According to DFT-r2SCAN, a chlorine substitutional on oxygen (Cl_O) (5-fold site) in SnZnCdO4 (space group No. 51) (12.5% Cl) (remark: doubtful: the result may have an error that comes from the set-up or the analysis) has a mean distance from the doped site to its 5 nearest neighbours of 2.688 Å. At the DFT-r2SCAN level, a lithium substitutional on palladium (Li_Pd) (5-fold site) in Pd3RhCa2Ge4 (space group No. 115) (16.7% Li) shows a mean distance from the doped site to its 5 nearest neighbours of 2.508 Å and a change in volume per atom of -0.048 %. According to DFT-r2SCAN, a boron substitutional on gallium (B_Ga) (5-fold site) in Ga2GeO5 (space group No. 58) (1 in 8) (remark: doubtful: a label or description may not fit the structure that was computed) has a mean distance from the doped site to its 5 nearest neighbours of 1.741 Å. According to DFT-HSE06, a scandium substitutional on barium (Sc_Ba) in BTO (space group No. 11) (1 in 6) has a mean distance from the doped site to its 5 nearest neighbours of 2.073 Å and a change in volume per atom of -5.072 %.